Computed values

Crystal, Space group, Case, Theory, Remark, Result, expt.
TiRuCoGe, F-43m, "(110)-oriented surface, 4.2 Å slab", GGA-PBEsol, -, surface energy 1.92 J/m2, -
LiCdHgGaTe4, I-4, -, GGA-PBEsol, -, shear modulus (Hill average) 13.34 GPa; Young's modulus (Hill average) 35.52 GPa; highest zone-centre vibration of the computed cell 316.9 cm⁻¹; energy of mixing from LiHg2GaTe4 and LiCd2GaTe4 in the I-42m structure 0.671 meV/atom; Poisson's ratio (Hill average) 0.331; longitudinal speed of sound in a polycrystal 2.997 km/s, -
Pd3CuZn, Cmcm, -, PET-OMat-S (machine-learned potential), -, shear modulus (Hill average) 44.72 GPa; Young's modulus (Hill average) 121.9 GPa; Poisson's ratio (Hill average) 0.363; longitudinal speed of sound in a polycrystal 4.468 km/s; transverse speed of sound in a polycrystal 2.071 km/s; elastic Debye temperature 286.3 K, -
La3Ir7Rh2, R-3m, -, GGA-PBEsol, -, volume 18.0 Å³/atom, -
zinc-blende BeS, -, "Ge_S center, 1-in-27 replacement", GGA-PBEsol, -, calculated widest gap near the Fermi level 1.024 eV; calculated gap between filled and empty levels 0.000 eV, undoped BeS (F-43m): band gap 5.5 eV
Ir13AuRh2, Pmma, pair arrangement: intermediate, r2SCAN meta-GGA, doubtful, interaction energy of the pair (negative for attraction) -0.024 eV, -
Sr4Zn2AlSi5, P-6m2, "neutral Si vacancy (site 2 of 4), 36-atom cell", r2SCAN meta-GGA, -, mean outward shift of the defect site's first shell of neighbours 0.106 Å; largest shift of a host atom 0.106 Å, -
In2GaTeSe2, -, sheet, N12, doubtful, ionization energy 5.20 eV, -